Compound & Case & Method & Remark & E$_{ads}$ of the reactant prior to reaction (more negative = stronger binding) [eV] & Reaction energy relative to the separated reactants [eV] & Lowest reaction energy found among the sites, separated reactants to product [eV] \\
\hline
non-crystalline SiO$_{2}$ with 4.1 F atoms per square nanometre & etch step (*O)3SiF + Cl2(g) → (*O)2SiClF + *OCl (Cl2 breaking the Si-O back bond), site with one Si atom initially bonded to one F (1.56 Å) and three O (1.61, 1.62, 1.63 Å), 1.45 nm² surface cell & r2SCAN+rVV10 & not checked against measurements; one patch of a glass that a learned potential made; one site of one small amorphous model; the surface is metastable, as it has a lower form & -0.37 & 0.28 & 0.10 \\